Calculations on Ir2Mg5Sr [Immm] with r2SCAN yield an energy of formation of -0.3 eV/atom.

Calculations on Ga2CaBr8 [C2/m] with r²SCAN+rVV10 yield an energy of formation of -1.3 eV/atom.

With r2SCAN, we obtain for Cs4RbAg3F12 [I4/mmm] an energy of formation of -2.2 eV/atom.

With r2SCAN, we obtain for Au6Ag5 [C2/m] an energy of formation of 0.0 eV/atom.

With r2SCAN, we obtain for BiPdTi [I4/mmm] an energy of formation of -0.4 eV/atom.

Calculations on CuBa2NaO4 [P4/mmm] with r2SCAN yield an energy of formation of -2.0 eV/atom.

Calculations on CuLuCaTe3 [P2_1/m] with r²SCAN+rVV10 yield an energy of formation of -1.3 eV/atom.

Calculations on BiSn2Pt3 [Cmcm] with r2SCAN yield an energy of formation of -0.5 eV/atom.